Within r2SCAN meta-GGA, a neutral As monovacancy in GaBAsSb [Pmm2, orthorhombic] (calculated in a cell of 32 atoms) (remark: doubtful: a label or description may not fit the structure that was computed) is found to have a density of states within about 0.4 eV of the Fermi level of 0.118 states/eV per atom.

Within v2-sregTM, a neutral Mg vacancy (4-fold site) in Mg5Ga4Al4 [P-1] (26-atom cell) is found to have a density of states within about 0.4 eV of the Fermi level of 0.426 states/eV per atom.

Within r2SCAN+SOC, the (110) CaRu2Ga3 surface [Cmcm, orthorhombic] (slab thickness = 18.1 Å) is found to have a work function of 3.8 eV.

Co replacing Ir in LiSr3IrO6 [R-3c, rhombohedral] (substituted fraction x = 1/4) was studied in HISS, where its net spin moment of the cell equals 8 μB and its largest spin moment on one atom equals 1.537 μB.

Ta4Mo5 [I4/mmm, tetragonal] was studied in PET-MAD-S 1.6 (machine-learned potential), where its formation energy equals -0.1 eV/atom.

Within HSE03, a (110) film of K2NaZnF6 (roughly 9 Å in thickness, outermost F sites occupied by Br) is found to have a density of states within about 0.2 eV of the Fermi level of 0.048 states/eV per atom.

Within r2SCAN meta-GGA, a neutral Pt monovacancy (next to 6 In, 4 Pd and 2 Pt) in PtPdIn [C2/m, monoclinic] (36-atom host supercell, chemical potentials taken from the elemental phases) is found to have a formation energy of 1.3 eV.

Within HSE06 hybrid DFT, RbK3Na2Li2Te4 [Fmm2, orthorhombic] is found to have a theoretical band gap of 3.0 eV.

Within GGA-PBEsol, CsRb3Ba4As2Sb2 [I4mm, tetragonal] is found to have a volume of 46 Å³/atom.

the (11-20) FePd3 surface [R-3m, rhombohedral] (slab thickness = 5.4 Å) was studied in HSE06 hybrid DFT (remark: doubtful: it includes the strain energy of another functional's geometry), where its surface energy equals 1.5 J/m2.

Within MS0, the (11-20) B5P2AsSb2 surface [R3m, rhombohedral] (slab thickness = 3.4 Å) (remark: doubtful: it includes the strain energy of another functional's geometry) is found to have a surface energy of 0.9 J/m2.

The (0001) surface of Fe3As [P63/mmc] (4.2 Å film) was studied in DFT-LDA, where its density of states within about 0.2 eV of the Fermi level equals 1.416 states/eV per atom, its spin polarisation near the Fermi level equals -54.94 % and its largest spin moment on one atom equals 2.676 μB.

Within r2SCAN meta-GGA, a neutral vanadium monovacancy in Ti2VO6 [P42/mnm, tetragonal] (36-atom host supercell, chemical potentials taken from the elemental phases) is found to have a formation energy of 9.3 eV.

Within HSE06 hybrid DFT, a neutral Au-on-Pd antisite (next to 2 Au and 6 Sn) in Pd2AuAgSn4 [P2/m] (32-atom cell, from the pure elements) (remark: doubtful: it includes the strain energy of another functional's geometry) is found to have a formation energy of 1.1 eV.

Within HISS, the (100) GdTe2 surface [P4/nmm, tetragonal] (slab thickness = 8.8 Å) (remark: doubtful: it includes the strain energy of another functional's geometry) is found to have a surface energy of 0.4 J/m2.

A neutral H interstitial defect in Cd4HgZnTe6 [Cm, monoclinic] (36-atom host supercell, chemical potentials taken from the elemental phases) was studied in r2SCAN+rVV10 (remark: doubtful: it includes the strain energy of another functional's geometry), where its formation energy equals 1.6 eV.

Within optPBE-vdW, a (100) film of NiAgZn4 (~13 Å thick ({001} of the parent tetragonal lattice)) is found to have a density of states within about 0.2 eV of the Fermi level of 0.321 states/eV per atom.

The (11-20) surface of ZrAuCu [P-6m2] (6.7 Å film) was studied in HSE06 hybrid DFT, where its theoretical band gap equals 0.0 eV.

Within GGA-PBEsol, Fe3Pt5Co2 [P2/m, monoclinic] is found to have a volume of 13 Å³/atom.

A neutral Zn monovacancy in V2Co2Zn [P4/mbm, tetragonal] (30-atom host supercell, chemical potentials taken from the elemental phases) was studied in PET-OMat-S (machine-learned potential), where its formation energy equals 1.9 eV.

MoCoNi2Si5 [I-4m2, tetragonal] was studied in HSE06 hybrid DFT, where its density of states within about 0.4 eV of the Fermi level equals 0.286 states/eV per atom.

Within HSE06 hybrid DFT, the (110) Hf4ZrCo5 surface [P4/mmm, tetragonal] (slab thickness = 8.8 Å) is found to have a density of states within about 0.2 eV of the Fermi level of 0.480 states/eV per atom, a spin polarisation near the Fermi level of 9.27 % and a largest spin moment on one atom of 1.693 μB.

Within GGA-PBEsol, the (10-10) Ta2PtAl3 surface [P63/mmc, hexagonal] (slab thickness = 4.5 Å) is found to have a surface energy of 2.3 J/m2.

the (100) Hf2Zr3C5 surface [C2/m, monoclinic] (slab thickness = 9.5 Å) was studied in HISS, where its work function equals 3.5 eV.

Within r2SCAN+rVV10, the (001) VSi2O6 surface [C2/c, monoclinic] (slab thickness = 5.0 Å) is found to have a theoretical band gap of 0.9 eV.

Zn2SiGeAs4 [Ama2, orthorhombic] was studied in r2SCAN meta-GGA, where its mean distance from Si to its 4 nearest neighbours equals 2.378 Å.

Within r2SCAN meta-GGA, the (110) Co8Al surface [I4/mmm, tetragonal] (slab thickness = 10.5 Å) is found to have a work function of 4.4 eV.

Within DFT-LDA, the (100) surface of TiV2Mn [Immm] (7.3 Å film) is found to have a density of states within about 0.2 eV of the Fermi level of 0.973 states/eV per atom, a spin polarisation near the Fermi level of 12.18 % and a largest spin moment on one atom of 3.543 μB.

Within GGA-PBEsol, SrMg2Au [Cmcm, orthorhombic] is found to have a theoretical band gap of 0.0 eV.

Within GGA-PBEsol, As replacing Te (next to 4 Pb and 2 Sn) in PbSnSTe [P-1, triclinic] (substituted fraction x = 1/8) is found to have a theoretical gap between filled and empty levels of 0.000 eV.

Within GGA-PBEsol, the (10-10) CaMgAl surface [P-62m, hexagonal] (slab thickness = 20.3 Å) (remark: doubtful) is found to have a density of states within about 0.2 eV of the Fermi level of 0.626 states/eV per atom.

Within HSE06 hybrid DFT, the (100) surface of Al6P5Sb [C2] (17.7 Å film) is found to have a mean distance to the nearest neighbour of 2.378 Å, a distance between the film's outermost nuclei of 16.17 Å and a shortest distance between two atoms of 2.327 Å.